Computed values

When the (110) intermetallic V2NiCu surface (space group P4/mmm) (8.8 Å thick film) is calculated with HSE06 (remark: doubtful: it includes the strain energy of another functional's geometry), the γ_surf is 2.43 J/m².